Calculated properties

* wurtzite AlN [P63mc], Sc on Al's site next to Ti on Al's site, charge 0, spin 1/2, about Cs symmetry, nucleus: Ti with 4 N at 1.96 to 2.04 Å, part of the defect and with the most spin: PBEsol on HSE06 geometries (remark: transition-metal guests' couplings missed their lab check; the orbital term is left out, and may be large) axial ⁴⁷Ti hyperfine coupling b (A∥ = a + 2b) 11.3 MHz